Computed values

Na3AgTe4O14 in C2/m
functional: N12
remark: doubtful: it includes the strain energy of another functional's geometry
energy of mixing from Ag2Te2O7 and Na2Te2O7 in the Imma structure: -1.821 meV/atom

NaAg₃Te₄O₁₄ in C2/m, #12
functional: HSE06
remark: doubtful: it includes the strain energy of another functional's geometry
energy of mixing from Ag2Te2O7 and Na2Te2O7 in the Imma structure: -5.238 meV/atom